Computed values

compound & space group & functional & remark & result \\
\hline
Ta$_3$Hf$_4$ & Imm2, No. 44 & PET-OMat-S (machine-learned potential) & - & min. optical phonon freq. at Γ (imag. as negative) -52.17 cm-1 \\
Mg2Pb & Fm-3m & hybrid DFT (HSE06) & doubtful: the gap is so narrow that the bands may be crossed or inverted & calculated band gap E$_g$ 0.14 eV \\
ordered KBeAs$_{0.5}$Sb$_{0.5}$ & P$\bar{6}$m2, No. 187 & PET-MAD-S 1.6 (machine-learned potential) & - & C44 17.67 GPa; Poisson's ratio (Hill) 0.198; polycrystalline longitudinal elastic wave velocity v$_l$ 4.808 km s⁻¹; S-wave velocity of the polycrystalline material 2.950 km s⁻¹; θ$_D$ from the mean sound velocity 330.4 K \\
Co$_2$Ca$_3$Si$_4$O$_{14}$ & Cm, No. 8 & PBE+U & - & maximum atom-resolved spin moment 3.070 μB \\